| formula | space group | case | theory | calculated band gap [eV] |
|---|---|---|---|---|
| Ni2AgCu5 | Pmm2 | (110) surface, 4.2 Å film | DFT-PBEsol | 0.00 |